Calculated properties

LaCuGa2Al4 in #123 by r²SCAN -> volume-normalized absorption cross section of a small nanosphere in water (400–700 nm) 9.9 μm²/μm³, volume-normalized absorption cross section of a small nanosphere in water (700–1350 nm) 4.4 μm²/μm³